- CoLaMnSi2(101) slab (space group I-4m2, #119), Si-terminated, with Co beneath and, on the other side, Si-terminated, with Mn beneath: DFT (r2SCAN) mean specific surface energy 1.62 J/m2, mean direction-averaged surface stress (tensile positive) 0.8 N/m